## InSb3P2As2 (Cm)
GGA-PBEsol results
DOS within ~0.2 eV of E$_{F}$: 0.294 states/eV per atom

## V$_{6}$SiAs (#200)
DFT-LDA results
DOS within ~0.2 eV of E$_{F}$: 1.227 states/eV per atom

## V5Ge (Cmmm)
mBEEF results
DOS within ~0.2 eV of E$_{F}$: 0.857 states/eV per atom

## SrPd2Sn2 (C2/m)
HSEsol results
DOS within ~0.2 eV of E$_{F}$: 0.350 states/eV per atom

## ordered Hf$_{0.5}$Zr$_{1.5}$P (#107), fixed HfTi$_{3}$P$_{2}$ cell
r2SCAN+SOC results
DOS within ~0.2 eV of E$_{F}$: 0.430 states/eV per atom

## MgZr3N (Pmmm)
GGA-PBEsol results
DOS within ~0.2 eV of E$_{F}$: 0.580 states/eV per atom

## trigonal Mg2LuAs2 (#164)
HSE results
DOS within ~0.2 eV of E$_{F}$: 0.256 states/eV per atom

## C$_{2}$Si$_{3}$ (#44)
r2SCAN+SOC results
DOS within ~0.2 eV of E$_{F}$: 0.283 states/eV per atom

## TiSnTe (P4/nmm)
AM05 results
DOS within ~0.2 eV of E$_{F}$: 0.399 states/eV per atom

## Y$_{2}$IrRh (#225)
DFT-LDA results
DOS within ~0.2 eV of E$_{F}$: 0.437 states/eV per atom
Fermi-surface average of v$_{F}$: 4.591 10⁵ m/s

## HfAu (P4/mmm)
LDA (VWN) results
DOS within ~0.2 eV of E$_{F}$: 1.029 states/eV per atom
Fermi-surface average of v$_{F}$: 5.334 10⁵ m/s

## TiNb$_{2}$Si$_{2}$ (#127)
SCAN results
DOS within ~0.2 eV of E$_{F}$: 0.258 states/eV per atom

## AlBNP (Pmm2), -3% biaxial strain in the (010) plane, other dimensions held
DFT-LDA results
DOS within ~0.2 eV of E$_{F}$: 0.156 states/eV per atom
Fermi-surface average of v$_{F}$: 8.870 10⁵ m/s
E(ε) − E(0): 24.13 meV per atom
average of the two in-plane principal stresses (tension taken as positive): -12.16 GPa

## Nb$_{2}$MoAu (#225)
r2SCAN-L results
DOS within ~0.2 eV of E$_{F}$: 1.007 states/eV per atom
Fermi-surface average of v$_{F}$: 3.260 10⁵ m/s

## LaCu$_{3}$Si (#99)
GGA-PBEsol results
DOS within ~0.2 eV of E$_{F}$: 0.597 states/eV per atom
G$_{VRH}$: 41.00 GPa
VRH-averaged elastic modulus E: 109.0 GPa
elastic tensor component C$_{11}$: 185.6 GPa
elastic tensor component C$_{12}$: 47.06 GPa
elastic tensor component C$_{13}$: 81.55 GPa

## MgZrAg (#129)
DFT-LDA results
DOS within ~0.2 eV of E$_{F}$: 0.406 states/eV per atom

## Rh2CuPb (Fm-3m)
rMS-RPBEl results
DOS within ~0.2 eV of E$_{F}$: 0.414 states/eV per atom
Fermi-surface average of v$_{F}$: 5.018 10⁵ m/s

## TiMo$_{2}$Se$_{6}$ (#156), under biaxial strain of -0.5% in the (0001) plane
r2SCAN+D3(BJ) results
DOS within ~0.2 eV of E$_{F}$: 0.150 states/eV per atom
E(ε) − E(0): 0.663 meV per atom
average of the two in-plane principal stresses (tension taken as positive): -1.057 GPa

## EuGe2-type BaSi$_{2}$, -2.4% axial strain along [11$\bar{2}$0] at fixed cross-section
HSE results
DOS within ~0.2 eV of E$_{F}$: 0.230 states/eV per atom
Fermi-surface average of v$_{F}$: 6.281 10⁵ m/s

## ScZrRuPt (#216), under biaxial strain of +1% in the (001) plane
HSE results
DOS within ~0.2 eV of E$_{F}$: 0.522 states/eV per atom
Fermi-surface average of v$_{F}$: 5.506 10⁵ m/s
average of the two in-plane principal stresses (tension taken as positive): -1.000 GPa

## Cu3Au-type TiIr$_{3}$, (111) plane strained biaxially by +2%, remaining dimensions unchanged
r²SCAN results
DOS within ~0.2 eV of E$_{F}$: 0.698 states/eV per atom
Fermi-surface average of v$_{F}$: 4.637 10⁵ m/s
E(ε) − E(0): 26.82 meV per atom
average of the two in-plane principal stresses (tension taken as positive): 14.17 GPa

## RhPdO2 (R-3m), -2% uniaxial strain along [11-20]
OFR2 results
DOS within ~0.2 eV of E$_{F}$: 0.157 states/eV per atom
Fermi-surface average of v$_{F}$: 5.562 10⁵ m/s
E(ε) − E(0): 2.045 meV per atom
uniaxial stress σ (positive in tension): -2.833 GPa

## GdTeSe$_{2}$O (#129), shear strain of +3.6% between the [100] and [001] directions
PBEsol+U results
DOS within ~0.2 eV of E$_{F}$: 0.139 states/eV per atom
spin polarization near the Fermi level: 0.14 %
largest on-site spin moment: 6.854 Bohr magnetons

## NiSn (#194), -1.5% uniaxial deformation along [0001]
r2SCAN+SOC results
DOS within ~0.2 eV of E$_{F}$: 0.485 states/eV per atom
Fermi-surface average of v$_{F}$: 7.561 10⁵ m/s